Simulation summary

At the DFT (r2SCAN) level, Na2LaSbTe2S2 in P2/m (remark: doubtful) shows a directionally averaged hole effective mass (harmonic mean) of 0.481 m₀.
At the AK13 level, triclinic PtTeSeS₃ in P1̄ shows a directionally averaged hole effective mass (harmonic mean) of 1.056 m₀.
According to DFT-PBEsol, monoclinic LaAlNb₂O₈ in P2 (remark: doubtful) has a directionally averaged hole effective mass (harmonic mean) of 1.269 m₀.
According to DFT-PBEsol, HMgOF in Pmn21 (remark: doubtful) has a directionally averaged hole effective mass (harmonic mean) of 1.634 m₀.
At the DFT-PBEsol level, monoclinic CsRbIn₂Br₄ in C2 shows a directionally averaged hole effective mass (harmonic mean) of 0.603 m₀, an ω_max(Γ) of the simulation cell of 101.9 cm^-1 and a CsInBr₂–RbInBr₂ mixing energy (C2/c endmembers as reference) of 4.281 meV/atom.
According to DFT-PBEsol, triclinic Mg₂CdHgTe₃Se in P1 has a directionally averaged hole effective mass (harmonic mean) of 0.245 m₀, a G_VRH of 13.16 GPa, a Hill-averaged Young's modulus of 35.64 GPa, an ω_max(Γ) of the simulation cell of 276.0 cm^-1, a Mg₂CdHgTe₄–Mg₂CdHgSe₄ mixing energy (I4̄ endmembers as reference) of 5.349 meV/atom and a VRH Poisson's ratio of 0.354.
According to TASK, Na5AsO4Te in P4/nmm (remark: doubtful) has a directionally averaged hole effective mass (harmonic mean) of 2.411 m₀.
At the DFT (LDA) level, RbLi2AsCl6 in R-3 shows a directionally averaged hole effective mass (harmonic mean) of 3.422 m₀.
At the DFT (r2SCAN) level, orthorhombic ordered La₂S₀.₅Se₂.₅ in Immm (remark: doubtful) shows a directionally averaged hole effective mass (harmonic mean) of 0.777 m₀.
According to DFT (r2SCAN), K2MoOF5 in I4mm (remark: doubtful) has a directionally averaged hole effective mass (harmonic mean) of 7.315 m₀.
According to DFT-PBEsol, monoclinic MgZn₅O₆ in C2/m (remark: doubtful) has a directionally averaged hole effective mass (harmonic mean) of 0.813 m₀.
At the DFT (r2SCAN) level, In4Ga2ScAlO12 in P1 shows a directionally averaged hole effective mass (harmonic mean) of 2.157 m₀ and an In₂GaAlO₆–In₂GaScO₆ mixing energy (P1 endmembers as reference) of -1.824 meV/atom.
At the r2SCAN+D3(BJ) level, a 2D sheet of orthorhombic Tl₂O₂ClBr in Pmm2 (1-layer slab) (remark: doubtful) shows a directionally averaged hole effective mass (harmonic mean) of 0.747 m₀.
At the DFT (r2SCAN) level, cubic LaLu₃Al₄O₁₂ in Im3̄m shows a directionally averaged hole effective mass (harmonic mean) of 0.785 m₀.
At the r2SCAN+D3(BJ) level, a 2D sheet of monoclinic AgGaP₂S₆ in C2 (thickness of 2 layers) (remark: doubtful) shows a directionally averaged hole effective mass (harmonic mean) of 0.812 m₀.
According to DFT-PBEsol, Cd8TeSe4S3 in P3m1 has a directionally averaged hole effective mass (harmonic mean) of 0.207 m₀ and a Cd₂SeS–Cd₂TeSe mixing energy (P3m1 endmembers as reference) of 1.939 meV/atom.